Computed values

Within r²SCAN, tetragonal Co2WNbTa2Ti2 (P-4m2) (periodic 2/2 multilayer) is found to have an atomic volume of 15.1 Å³/atom. monoclinic Zr2TeSeS2 (Pm) (periodic 1/1 multilayer) was studied in rev-vdW-DF2, where its atomic volume equals 25.3 Å³/atom.